We ran PBEsol+DMFT on Sn4Nb2S6Se5Cl in No. 156 (far configuration) and found that its largest lasting moment of a d shell in the paramagnet is 0.147 μB and its largest instantaneous moment of a d shell is 1.669 μB. When L12 PtFe3 is calculated with PBEsol+DMFT, the largest lasting moment of a d shell in the paramagnet is 1.937 μB and the largest instantaneous moment of a d shell is 2.472 μB. We ran PBEsol+DMFT on Al5CoRu4 in No. 123 and found that its largest lasting moment of a d shell in the paramagnet is 0.150 μB, its largest instantaneous moment of a d shell is 1.399 μB and its mass enhancement of the quasiparticles is 1.228. When NiPdFeMn in No. 8 is calculated with PBEsol+DMFT, the largest lasting moment of a d shell in the paramagnet is 2.478 μB and the largest instantaneous moment of a d shell is 3.028 μB. We ran PBEsol+DMFT on Ga3NiY3Si2 in No. 189 and found that its largest lasting moment of a d shell in the paramagnet is 0.093 μB, its largest instantaneous moment of a d shell is 1.018 μB and its mass enhancement of the quasiparticles is 1.087. We ran PBEsol+DMFT on the point defect V_Pt⁰ (site 2 of 5) in PdPt14Mn in No. 123 (cell size N_atoms = 32) and found that its largest lasting moment of a d shell in the paramagnet is 4.016 μB and its largest instantaneous moment of a d shell is 4.106 μB. When a (001)-oriented surface of ZnCo6Ti5 in No. 71 (t_film = 6.2 Å) is calculated with PBEsol+DMFT, the largest lasting moment of a d shell in the paramagnet is 0.166 μB, the largest instantaneous moment of a d shell is 1.647 μB and the mass enhancement of the quasiparticles is 1.329. When the point defect V_O⁰ (site 1 of 4) in NiLiSO4F in No. 2 (cell size N_atoms = 32) is calculated with PBEsol+DMFT, the largest lasting moment of a d shell in the paramagnet is 1.905 μB and the largest instantaneous moment of a d shell is 1.931 μB. We ran PBEsol+DMFT on Mn3Fe2Si3 in P63/mcm and found that its largest lasting moment of a d shell in the paramagnet is 0.854 μB and its largest instantaneous moment of a d shell is 2.129 μB. We ran PBEsol+DMFT on L21 Co2MnGe and found that its largest lasting moment of a d shell in the paramagnet is 3.370 μB and its largest instantaneous moment of a d shell is 3.554 μB. When the point defect Ga_Si (site 1 of 3) in Co12Zr2Si7 in No. 174 (1-in-14 replacement) is calculated with PBEsol+DMFT, the largest lasting moment of a d shell in the paramagnet is 0.316 μB and the largest instantaneous moment of a d shell is 1.494 μB. When a (100) thin film of NiPt2W (thickness ≈ 10 Å, indexed as {110} in the underlying tetragonal cell) is calculated with PBEsol+DMFT, the largest lasting moment of a d shell in the paramagnet is 0.110 μB, the largest instantaneous moment of a d shell is 1.041 μB and the mass enhancement of the quasiparticles is 1.147. When the point defect Mo_Fe in FeSc3C3 in No. 63 (1-in-4 replacement) is calculated with PBEsol+DMFT, the largest lasting moment of a d shell in the paramagnet is 0.594 μB and the largest instantaneous moment of a d shell is 1.807 μB. We ran PBEsol+DMFT on W substituting for Hf (site 3 of 4) in Hf4TaNb3N8 in Pm (1 in 8) and found that its largest lasting moment of a d shell in the paramagnet is 0.080 μB and its largest instantaneous moment of a d shell is 1.580 μB. We ran PBEsol+DMFT on Sb substituting for Co in B2 CoAl in Pm-3m (1 in 16) and found that its largest lasting moment of a d shell in the paramagnet is 0.299 μB and its largest instantaneous moment of a d shell is 1.361 μB. When Mn substituting for Zn (site 1 of 2) in MgCd3Zn2O6 in Cm (1 in 4) is calculated with PBEsol+DMFT, the largest lasting moment of a d shell in the paramagnet is 4.803 μB and the largest instantaneous moment of a d shell is 4.822 μB.